| formula | space group | system | method | remark | result |
|---|---|---|---|---|---|
| the product complex of the gas-phase protolysis Ta((CH3)3CN)(N(CH3)2)3 + (CH3)3CNH2 → Ta((CH3)3CNH)((CH3)3CN)(N(CH3)2)2 + HN(CH3)2 | - | singlet | ωB97M-V//ωB97X-D3(BJ) | not checked against measurements | enthalpy at 298 K with respect to the infinitely separated reactants -41.7 kJ/mol |
| tantalum nitride (TaN) | P-6m2 | vacancy-mediated migration of palladium, substitutional on the N site, paired with V_N | optB86b-vdW on r2SCAN geometries | not checked against measurements; the host rearranges differently round the pair and the lone vacancy | solute–vacancy binding energy (positive = attractive) 0.89 eV |